Computed values

- YCu2BiO2Se2 (space group P4mm), La substituting for Y, 1 in 4: LDA (remark: doubtful: it includes the strain energy of another functional's geometry) ΔE_sub 0.2 eV
- MgSc4ZnO8 (space group R3m), In substituting for Zn, 1 in 4: PET-OMat-S (machine-learned potential) ΔE_sub 0.1 eV